Task: estimate the HSE06 on r2SCAN geometries result for an O atom (bonded to 2 Ga and 1 Zn; 3.07 Å from the defect) at an O vacancy (charge +2; the missing O was bonded to 1 In, 1 Ga and 1 Zn; nearest metals In at 2.3 Å, Zn at 2.4 Å, Ga at 2.8 Å, In at 3.1 Å and Ga at 3.4 Å) in a-InGaZnO$_4$ at a low density of 5.24 g/cm³ (remark: such values missed their lab check; a learned potential made the glass).
Answer: C_Q(¹⁷O) 5.28 MHz

Task: estimate the HSE06 on r2SCAN geometries result for an O atom (bonded to 1 In, 1 Ga and 1 Zn at 1.83 to 2.11 Å) in a-InGaZnO (In:Ga:Zn = 4:2:3) (melt-quench model no. 6, without defects) (remark: such values missed their lab check; a learned potential made the glass; the sign means little, as η is near 1).
Answer: C_Q(¹⁷O) 4.80 MHz

Q: What does HSE06 on r2SCAN geometries give for an O atom (bonded to 1 In, 1 Ga and 2 Zn at 1.87 to 2.24 Å) (the lower in coupling of 2 such) in a-InGaZnO (In:Ga:Zn = 1:3:6) (melt-quench model no. 3, without defects) (remark: such values missed their lab check; a learned potential made the glass)?
A: The C_Q(¹⁷O) is -3.69 MHz.

Q: What does LAK on r2SCAN geometries give for an O atom (bonded to 2 In and 2 Ga; 3.61 Å from the defect) at interstitial H (charge +1; as a hydroxyl; nearest metals In at 2.4 Å, In at 2.5 Å, In at 2.6 Å, Ga at 3.1 Å and In at 3.1 Å) in a-InGaZnO (In:Ga:Zn = 3:1:1) (remark: such values missed their lab check; a learned potential made the glass)?
A: The C_Q(¹⁷O) is 4.12 MHz.